Calculated properties

| compound | system | functional | remark | penetration barrier through the adlayer, relative to the gas-phase molecule [eV] |
|---|---|---|---|---|
| Al(CH3)3 on the Al-terminated (110) surface of Al3Ta precovered with 5.7 I/nm² | 1.4 nm² cell | RPBE//rev-vdW-DF2 | a rough estimate, and no saddle | 1.68 |